* oxygen vacancy in a stack of a-HfO$_{2}$ between two TiN(001) electrodes, within the amorphous HfO$_{2}$ layer, d = 4.3 Å from the electrode's outermost plane, interface 1, 2 Hf neighbours, 8.6×10¹³ cm^-2: DFT (r2SCAN) (remark: one site in one model; only metastable here; not checked against measurements) defect formation energy at the electrode Fermi level, referenced to O$_{2}$ molecules 6.46 eV, reaction energy for O scavenging from this site by the electrode, interstitial incorporation in its interior (negative = exothermic) 8.06 eV, energy cost of moving oxygen from this site into an existing nitrogen vacancy in the electrode (negative when favourable) 1.83 eV, relocation energy of oxygen from this site to the nearest interface (negative if favorable) 2.29 eV